DFT results

When K3LiO2 (Ibam) is calculated with r2SCAN+D3(BJ), the hole effective mass (harmonic mean over directions) is 4.130 m₀.
We ran r²SCAN on rhombohedral Ge₂O₃ (R-3) and found that its hole effective mass (harmonic mean over directions) is 0.684 m₀.
We ran PBEsol on rhombohedral KPO₃ (R3m) and found that its hole effective mass (harmonic mean over directions) is 2.924 m₀, its Hill-averaged shear modulus G_H is 5.04 GPa, its VRH-averaged elastic modulus E is 13.40 GPa, its elastic stiffness constant C11 is 37.51 GPa and its elastic stiffness constant C12 is 9.99 GPa.
We ran PBEsol on NaAg4Br5 (I4/mmm) and found that its hole effective mass (harmonic mean over directions) is 0.642 m₀, its Hill-averaged shear modulus G_H is 11.14 GPa, its VRH-averaged elastic modulus E is 30.83 GPa, its elastic stiffness constant C11 is 57.16 GPa and its elastic stiffness constant C12 is 41.69 GPa.
When triclinic CsRbSb₂STe₃ (P1) is calculated with AK13, the hole effective mass (harmonic mean over directions) is 2.313 m₀.
When monoclinic Rb₂Na₂ThO₄ (C2/m) is calculated with mBEEF (remark: doubtful), the hole effective mass (harmonic mean over directions) is 5.380 m₀.
We ran PBEsol on CaPtH2 (R-3m) and found that its hole effective mass (harmonic mean over directions) is 0.250 m₀, its Hill-averaged shear modulus G_H is 17.25 GPa, its VRH-averaged elastic modulus E is 46.80 GPa, its elastic stiffness constant C11 is 77.29 GPa and its elastic stiffness constant C12 is 38.32 GPa.
We ran r²SCAN on trigonal Hg₂Zn₆S₅Se₃ (P3m1) and found that its hole effective mass (harmonic mean over directions) is 0.272 m₀.
When monoclinic AgHgPSe₄ (Pc) is calculated with rMS-RPBEl, the hole effective mass (harmonic mean over directions) is 0.722 m₀.
We ran PBEsol on orthorhombic In₂Al₂PSb₃ (Pmm2) (remark: doubtful) and found that its hole effective mass (harmonic mean over directions) is 0.102 m₀.
When orthorhombic B₄NP₂As (Pmm2) is calculated with TM (remark: doubtful: the gap is so narrow that the bands may be inverted), the hole effective mass (harmonic mean over directions) is 0.285 m₀.
We ran r²SCAN on trigonal BaSrAg₂As₂ (P-3m1) (remark: doubtful: the gap is so narrow that the bands may be inverted) and found that its hole effective mass (harmonic mean over directions) is 0.051 m₀.
We ran r²SCAN on trigonal LiLaSTe (P3m1) and found that its hole effective mass (harmonic mean over directions) is 0.584 m₀.
We ran LDA on Si7C5 (P31m) and found that its hole effective mass (harmonic mean over directions) is 0.609 m₀, its Hill-averaged shear modulus G_H is 148.2 GPa, its VRH-averaged elastic modulus E is 353.6 GPa, its largest normal-mode wavenumber at the simulation cell's Brillouin-zone center is 813.7 1/cm, its ΔH_mix from the P63/mmc end members Si and C is -53.19 meV per atom and its Poisson's ratio (Hill) is 0.193.
We ran PBEsol+U on rhombohedral ZnSiN₂ (R3m) and found that its hole effective mass (harmonic mean over directions) is 0.667 m₀.
We ran HISS on monoclinic AlGe₃C₃N (Pm) and found that its hole effective mass (harmonic mean over directions) is 0.443 m₀, its Hill-averaged shear modulus G_H is 163.5 GPa, its VRH-averaged elastic modulus E is 390.0 GPa, its largest normal-mode wavenumber at the simulation cell's Brillouin-zone center is 838.9 1/cm, its Poisson's ratio (Hill) is 0.193 and its Vickers hardness H_V from an empirical formula is 24.69 GPa.